a collision-limit estimate on CCSD(T)//PBE0-D3(BJ) gives the gas-phase reaction CH4 → CH3 + H (remark: not checked against measurements) a log10 of an upper bound on the high-pressure rate constant in s⁻¹ (200 °C) of -31.0, a log10 of an upper bound on the high-pressure rate constant in s⁻¹ (300 °C) of -22.6 and a log10 of an upper bound on the high-pressure rate constant in s⁻¹ (400 °C) of -16.6.
a collision-limit estimate on ωB97M(2)//PBE0-D3(BJ) gives the gas-phase reaction PBr3 → PBr2 + Br (remark: not checked against measurements) a log10 of an upper bound on the high-pressure rate constant in s⁻¹ (200 °C) of -10.8, a log10 of an upper bound on the high-pressure rate constant in s⁻¹ (300 °C) of -5.9 and a log10 of an upper bound on the high-pressure rate constant in s⁻¹ (400 °C) of -2.6.
a collision-limit estimate on ωB97M(2)//PBE0-D3(BJ) gives the gas-phase reaction ReCp(CO)2(N2) → ReCp(CO)(N2) + CO (remark: not checked against measurements; a ground state's spin is unsure) a log10 of an upper bound on the high-pressure rate constant in s⁻¹ (200 °C) of -12.8, a log10 of an upper bound on the high-pressure rate constant in s⁻¹ (300 °C) of -7.4 and a log10 of an upper bound on the high-pressure rate constant in s⁻¹ (400 °C) of -3.6.
a collision-limit estimate on r2SCAN-D4//PBE0-D3(BJ) gives the gas-phase reaction ZnClI → ZnI + Cl (remark: not checked against measurements) a log10 of an upper bound on the high-pressure rate constant in s⁻¹ (200 °C) of -29.5, a log10 of an upper bound on the high-pressure rate constant in s⁻¹ (300 °C) of -21.4 and a log10 of an upper bound on the high-pressure rate constant in s⁻¹ (400 °C) of -15.7.
a collision-limit estimate on PBE0-D3(BJ) predicts that the gas-phase reaction BCl2(dmae) → BCl2 + dmae (dmae: 2-dimethylaminoethoxo) (remark: not checked against measurements) has a log10 of an upper bound on the high-pressure rate constant in s⁻¹ (200 °C) of -43.6, a log10 of an upper bound on the high-pressure rate constant in s⁻¹ (300 °C) of -32.3 and a log10 of an upper bound on the high-pressure rate constant in s⁻¹ (400 °C) of -24.4.
a collision-limit estimate on r2SCAN-D4//PBE0-D3(BJ) predicts that the gas-phase reaction Zr(NMe2)(OMe)3 → Zr(NMe2)(OMe)2 + OMe (remark: not checked against measurements) has a log10 of an upper bound on the high-pressure rate constant in s⁻¹ (200 °C) of -29.8, a log10 of an upper bound on the high-pressure rate constant in s⁻¹ (300 °C) of -21.3 and a log10 of an upper bound on the high-pressure rate constant in s⁻¹ (400 °C) of -15.3.
a collision-limit estimate on PBE0-D3(BJ) predicts that the gas-phase reaction Ru(CO)4 → Ru(CO)3 + CO (remark: not checked against measurements) has a log10 of an upper bound on the high-pressure rate constant in s⁻¹ (200 °C) of -1.1, a log10 of an upper bound on the high-pressure rate constant in s⁻¹ (300 °C) of 2.2 and a log10 of an upper bound on the high-pressure rate constant in s⁻¹ (400 °C) of 4.6.
a collision-limit estimate on CCSD(T)//PBE0-D3(BJ) gives the gas-phase reaction W(NtBu)2(OH)2 → W(NtBu)2(OH) + OH (remark: not checked against measurements) a log10 of an upper bound on the high-pressure rate constant in s⁻¹ (200 °C) of -32.3, a log10 of an upper bound on the high-pressure rate constant in s⁻¹ (300 °C) of -23.4 and a log10 of an upper bound on the high-pressure rate constant in s⁻¹ (400 °C) of -17.1.
a collision-limit estimate on ωB97M(2)//PBE0-D3(BJ) gives the gas-phase reaction ReO3I → ReO3 + I (remark: not checked against measurements) a log10 of an upper bound on the high-pressure rate constant in s⁻¹ (200 °C) of -15.2, a log10 of an upper bound on the high-pressure rate constant in s⁻¹ (300 °C) of -9.7 and a log10 of an upper bound on the high-pressure rate constant in s⁻¹ (400 °C) of -5.8.
a collision-limit estimate on CCSD(T)//PBE0-D3(BJ) predicts that the gas-phase reaction CoCl2(NHMe2) → CoCl2 + HNMe2 (remark: not checked against measurements) has a log10 of an upper bound on the high-pressure rate constant in s⁻¹ (200 °C) of 2.3, a log10 of an upper bound on the high-pressure rate constant in s⁻¹ (300 °C) of 4.9 and a log10 of an upper bound on the high-pressure rate constant in s⁻¹ (400 °C) of 6.8.
a collision-limit estimate on ωB97M-V//PBE0-D3(BJ) predicts that the gas-phase reaction TaF5(C2H4) → TaF5 + C2H4 (remark: not checked against measurements) has a log10 of an upper bound on the high-pressure rate constant in s⁻¹ (200 °C) of 12.5.
a collision-limit estimate on ωB97M-V//PBE0-D3(BJ) gives the gas-phase reaction Se(OSiMe3)2 → Se(OSiMe3) + OSiMe3 (remark: not checked against measurements) a log10 of an upper bound on the high-pressure rate constant in s⁻¹ (200 °C) of -12.2, a log10 of an upper bound on the high-pressure rate constant in s⁻¹ (300 °C) of -6.5 and a log10 of an upper bound on the high-pressure rate constant in s⁻¹ (400 °C) of -2.5.
a collision-limit estimate on r2SCAN-D4//PBE0-D3(BJ) gives the gas-phase reaction Ru(dmbd)(CO)3 → Ru(CO)3 + dmbd (dmbd: 2,3-dimethylbutadiene) (remark: not checked against measurements) a log10 of an upper bound on the high-pressure rate constant in s⁻¹ (200 °C) of -10.1, a log10 of an upper bound on the high-pressure rate constant in s⁻¹ (300 °C) of -4.8 and a log10 of an upper bound on the high-pressure rate constant in s⁻¹ (400 °C) of -1.0.
a collision-limit estimate on ωB97M(2)//PBE0-D3(BJ) gives the gas-phase reaction Zr(NHtBu)4 → Zr(NHtBu)3 + NHtBu (remark: not checked against measurements) a log10 of an upper bound on the high-pressure rate constant in s⁻¹ (200 °C) of -22.9, a log10 of an upper bound on the high-pressure rate constant in s⁻¹ (300 °C) of -15.3 and a log10 of an upper bound on the high-pressure rate constant in s⁻¹ (400 °C) of -9.9.
a collision-limit estimate on CCSD(T)//PBE0-D3(BJ) gives the gas-phase reaction TiF4(OH2) → TiF4 + H2O (remark: not checked against measurements) a log10 of an upper bound on the high-pressure rate constant in s⁻¹ (200 °C) of 10.6, a log10 of an upper bound on the high-pressure rate constant in s⁻¹ (300 °C) of 11.5 and a log10 of an upper bound on the high-pressure rate constant in s⁻¹ (400 °C) of 12.2.
a collision-limit estimate on ωB97M(2)//PBE0-D3(BJ) gives the gas-phase reaction Zr(SiH3)(NMe2)3 → Zr(SiH3)(NMe2)2 + NMe2 (remark: not checked against measurements) a log10 of an upper bound on the high-pressure rate constant in s⁻¹ (200 °C) of -23.5, a log10 of an upper bound on the high-pressure rate constant in s⁻¹ (300 °C) of -15.8 and a log10 of an upper bound on the high-pressure rate constant in s⁻¹ (400 °C) of -10.4.
a collision-limit estimate on r2SCAN-D4//PBE0-D3(BJ) predicts that the gas-phase reaction Cu(nacnac)(CO) → Cu(nacnac) + CO (nacnac: N,N'-dimethyl-2,4-pentanediiminato) (remark: not checked against measurements) has a log10 of an upper bound on the high-pressure rate constant in s⁻¹ (200 °C) of -1.8, a log10 of an upper bound on the high-pressure rate constant in s⁻¹ (300 °C) of 1.6 and a log10 of an upper bound on the high-pressure rate constant in s⁻¹ (400 °C) of 4.0.
a collision-limit estimate on ωB97M-V//PBE0-D3(BJ) predicts that the gas-phase reaction AlH2(OH) → AlH2 + OH (remark: not checked against measurements) has a log10 of an upper bound on the high-pressure rate constant in s⁻¹ (200 °C) of -42.8, a log10 of an upper bound on the high-pressure rate constant in s⁻¹ (300 °C) of -32.3 and a log10 of an upper bound on the high-pressure rate constant in s⁻¹ (400 °C) of -24.9.
a collision-limit estimate on ωB97M-V//PBE0-D3(BJ) gives the gas-phase reaction SiH2(NHtBu)2 → SiH(NHtBu)2 + H (remark: not checked against measurements) a log10 of an upper bound on the high-pressure rate constant in s⁻¹ (200 °C) of -26.8, a log10 of an upper bound on the high-pressure rate constant in s⁻¹ (300 °C) of -19.1 and a log10 of an upper bound on the high-pressure rate constant in s⁻¹ (400 °C) of -13.8.
a collision-limit estimate on PBE0-D3(BJ) predicts that the gas-phase reaction Li(acac) → Li + acac (acac: acetylacetonato) (remark: not checked against measurements) has a log10 of an upper bound on the high-pressure rate constant in s⁻¹ (200 °C) of -34.0, a log10 of an upper bound on the high-pressure rate constant in s⁻¹ (300 °C) of -25.0 and a log10 of an upper bound on the high-pressure rate constant in s⁻¹ (400 °C) of -18.7.
a collision-limit estimate on CCSD(T)//PBE0-D3(BJ) gives the gas-phase reaction MgCp(vinyl) → MgCp + vinyl (remark: not checked against measurements) a log10 of an upper bound on the high-pressure rate constant in s⁻¹ (200 °C) of -15.8, a log10 of an upper bound on the high-pressure rate constant in s⁻¹ (300 °C) of -10.0 and a log10 of an upper bound on the high-pressure rate constant in s⁻¹ (400 °C) of -5.8.
a collision-limit estimate on CCSD(T)//PBE0-D3(BJ) predicts that the gas-phase reaction TeMe(NiPr2) → TeMe + NiPr2 (remark: not checked against measurements; spin-orbit coupling is treated only roughly) has a log10 of an upper bound on the high-pressure rate constant in s⁻¹ (200 °C) of 0.3, a log10 of an upper bound on the high-pressure rate constant in s⁻¹ (300 °C) of 3.6 and a log10 of an upper bound on the high-pressure rate constant in s⁻¹ (400 °C) of 5.9.
a collision-limit estimate on PBE0-D3(BJ) gives the gas-phase reaction CoH(CO)4 → Co(CO)4 + H (remark: not checked against measurements) a log10 of an upper bound on the high-pressure rate constant in s⁻¹ (200 °C) of -9.7, a log10 of an upper bound on the high-pressure rate constant in s⁻¹ (300 °C) of -5.0 and a log10 of an upper bound on the high-pressure rate constant in s⁻¹ (400 °C) of -1.7.
a collision-limit estimate on CCSD(T)//PBE0-D3(BJ) predicts that the gas-phase reaction AsMe2(NiPr2) → AsMe2 + NiPr2 (remark: not checked against measurements) has a log10 of an upper bound on the high-pressure rate constant in s⁻¹ (200 °C) of -5.6, a log10 of an upper bound on the high-pressure rate constant in s⁻¹ (300 °C) of -1.1 and a log10 of an upper bound on the high-pressure rate constant in s⁻¹ (400 °C) of 2.0.
a collision-limit estimate on PBE0-D3(BJ) predicts that the gas-phase reaction Bi(NHMe)3 → Bi(NHMe)2 + NHMe (remark: not checked against measurements) has a log10 of an upper bound on the high-pressure rate constant in s⁻¹ (200 °C) of -3.4, a log10 of an upper bound on the high-pressure rate constant in s⁻¹ (300 °C) of 0.6 and a log10 of an upper bound on the high-pressure rate constant in s⁻¹ (400 °C) of 3.4.
a collision-limit estimate on ωB97M(2)//PBE0-D3(BJ) gives the gas-phase reaction Hf(NMe2)3(OCH2CF3) → Hf(NMe2)3 + OCH2CF3 (remark: not checked against measurements) a log10 of an upper bound on the high-pressure rate constant in s⁻¹ (200 °C) of -38.6, a log10 of an upper bound on the high-pressure rate constant in s⁻¹ (300 °C) of -28.3 and a log10 of an upper bound on the high-pressure rate constant in s⁻¹ (400 °C) of -21.1.
a collision-limit estimate on PBE0-D3(BJ) gives the gas-phase reaction BMe3 → BMe2 + Me (remark: not checked against measurements) a log10 of an upper bound on the high-pressure rate constant in s⁻¹ (200 °C) of -27.6, a log10 of an upper bound on the high-pressure rate constant in s⁻¹ (300 °C) of -19.5 and a log10 of an upper bound on the high-pressure rate constant in s⁻¹ (400 °C) of -13.7.
a collision-limit estimate on PBE0-D3(BJ) predicts that the gas-phase reaction Cu(hfac)2(PMe3) → Cu(hfac)2 + PMe3 (hfac: hexafluoroacetylacetonato) (remark: not checked against measurements) has a log10 of an upper bound on the high-pressure rate constant in s⁻¹ (200 °C) of 7.8, a log10 of an upper bound on the high-pressure rate constant in s⁻¹ (300 °C) of 9.5 and a log10 of an upper bound on the high-pressure rate constant in s⁻¹ (400 °C) of 10.8.
a collision-limit estimate on ωB97M(2)//PBE0-D3(BJ) predicts that the gas-phase reaction Ta(OH)5 → Ta(OH)4 + OH (remark: not checked against measurements) has a log10 of an upper bound on the high-pressure rate constant in s⁻¹ (200 °C) of -33.8, a log10 of an upper bound on the high-pressure rate constant in s⁻¹ (300 °C) of -24.7 and a log10 of an upper bound on the high-pressure rate constant in s⁻¹ (400 °C) of -18.3.
a collision-limit estimate on CCSD(T)//PBE0-D3(BJ) gives the gas-phase reaction GaH3 → GaH2 + H (remark: not checked against measurements) a log10 of an upper bound on the high-pressure rate constant in s⁻¹ (200 °C) of -20.7, a log10 of an upper bound on the high-pressure rate constant in s⁻¹ (300 °C) of -14.1 and a log10 of an upper bound on the high-pressure rate constant in s⁻¹ (400 °C) of -9.5.
a collision-limit estimate on ωB97M-V//PBE0-D3(BJ) gives the gas-phase reaction Ti(C5Me5)(OMe)3 → Ti(OMe)3 + C5Me5 (remark: not checked against measurements; unsure, as CCSD(T) disagrees) a log10 of an upper bound on the high-pressure rate constant in s⁻¹ (200 °C) of -7.2, a log10 of an upper bound on the high-pressure rate constant in s⁻¹ (300 °C) of -1.9 and a log10 of an upper bound on the high-pressure rate constant in s⁻¹ (400 °C) of 1.8.
a collision-limit estimate on PBE0-D3(BJ) predicts that the gas-phase reaction BH2I → BHI + H (remark: not checked against measurements) has a log10 of an upper bound on the high-pressure rate constant in s⁻¹ (200 °C) of -29.0, a log10 of an upper bound on the high-pressure rate constant in s⁻¹ (300 °C) of -21.0 and a log10 of an upper bound on the high-pressure rate constant in s⁻¹ (400 °C) of -15.3.